Computed values

crystal  case  theory  remark  result
MgZnO2 (Pmc2₁) with 12.5% Mo substitution for Mg (2.6×10²¹ cm⁻³)  ordered alloy, periodic array of neutral dopants, at the undoped r2SCAN lattice, site symmetry 1, no spin-orbit coupling  HSE06 on r2SCAN geometries  not checked against measurements; the host is distorted throughout the cell; another form is close in energy, and other methods may prefer it  theoretical mean energy of the lowest majority-spin impurity band in the gap (above the valence band edge) 1.83 eV; theoretical bottom of the lowest majority-spin impurity band in the gap (above the valence band edge) 1.81 eV; theoretical top of the lowest majority-spin impurity band in the gap (above the valence band edge) 1.85 eV; filling of the lowest majority-spin impurity band in the gap 100 %; share on Mo of the lowest majority-spin impurity band in the gap 76 %; share on Mo's neighbors of the lowest majority-spin impurity band in the gap 17 %
MgZnO2 (Pmc21) with W on 12.5% of the Mg sites (2.6×10²¹ cm⁻³)  ordered alloy, periodic array of neutral dopants, at the undoped r2SCAN lattice, no spin-orbit coupling  r²SCAN  not checked against measurements; the host is distorted throughout the cell  theoretical mean energy of the lowest majority-spin impurity band in the gap (above the valence band edge) 1.81 eV; theoretical bottom of the lowest majority-spin impurity band in the gap (above the valence band edge) 1.39 eV; theoretical top of the lowest majority-spin impurity band in the gap (above the valence band edge) 1.97 eV; filling of the lowest majority-spin impurity band in the gap 100 %; share on W of the lowest majority-spin impurity band in the gap 23 %; share on W's neighbors of the lowest majority-spin impurity band in the gap 18 %